First-principles data

Calculations on Al₅Ru₄Co in P4/mmm, No. 123 with DFT-r2SCAN yield a density of 7.69 g/cm³, an energy above competing phases of 15 meV/atom, a cohesive energy of 5.46 eV/atom and a states at Fermi level of 0.68 per eV per atom.
Calculations on Re₇U₄Si₆ in Im3̄m, No. 229 with DFT-PBE yield a density of 14.35 g/cm³, a cohesive energy of 6.78 eV/atom and a states at Fermi level of 1.05 per eV per atom.
Calculations on stannite SnCdCu₂S₄ in I4̄2m, No. 121 with r2SCAN+rVV10 yield a density of 4.83 g/cm³, an energy above competing phases of 5 meV/atom and a cohesive energy of 3.70 eV/atom. Experimentally, SnCdCu2S4 (I-42m) has a density of 4.75 g/cm³ (tetragonal, experimental).
Calculations on ThMnI₆ in R3, No. 146 with r2SCAN+rVV10 yield a density of 5.31 g/cm³, an energy above competing phases of 16 meV/atom and a cohesive energy of 3.48 eV/atom.
With r2SCAN+rVV10, we obtain for La₃NaI₄ in P6₃mc, No. 186 a density of 5.91 g/cm³, an energy above competing phases of 159 meV/atom, a cohesive energy of 3.63 eV/atom and a states at Fermi level of 0.51 per eV per atom.
Calculations on Fe2O3 in C2/m with r2SCAN+U yield a density of 4.84 g/cm³ and an energy above competing phases of 57 meV/atom. Experiment gives Fe2O3 (hematite, R-3c) a density of 5.26 g/cm³ (specific gravity).
With DFT-PBEsol, we obtain for anti-CdCl2-type Cs₂O in R3̄m, No. 166 a density of 4.61 g/cm³. Experimentally, Cs2O (R-3m) has a density of 4.65 g/cm³.
With r2SCAN+rVV10, we obtain for CsAgPdF4 in I-4m2 a density of 4.71 g/cm³ and a cohesive energy of 3.43 eV/atom.
Calculations on PtYSi₂ in Immm, No. 71 with DFT-r2SCAN yield a density of 7.85 g/cm³, an energy above competing phases of 1 meV/atom, a cohesive energy of 5.83 eV/atom and a states at Fermi level of 0.22 per eV per atom.
With DFT-r2SCAN, we obtain for AlBePt₂ in P4/mmm, No. 123 a density of 13.78 g/cm³, an energy above competing phases of 57 meV/atom, a cohesive energy of 5.57 eV/atom and a states at Fermi level of 0.25 per eV per atom.
With DFT-r2SCAN, we obtain for NiScH₃ in Cmcm, No. 63 a density of 4.53 g/cm³, an energy above competing phases of -31 meV/atom, a cohesive energy of 3.66 eV/atom and a states at Fermi level of 0.32 per eV per atom.
Calculations on Zn₂BeLi₃As₃ in P3m1, No. 156 with DFT-r2SCAN yield a density of 4.38 g/cm³, an energy above competing phases of 34 meV/atom and a cohesive energy of 2.81 eV/atom.